Simulation summary

Crystal & Symmetry & Functional & Elastic constant (C11) [GPa] & Elastic constant (C12) [GPa] & Elastic constant (C13) [GPa] & Elastic constant (C22) [GPa] & Elastic constant (C23) [GPa] & Elastic constant (C33) [GPa] \\
\hline
Ba3Ga4O9 & P-1 & r2SCAN & 116 & 52.3 & 65.9 & 126 & 52.1 & 127 \\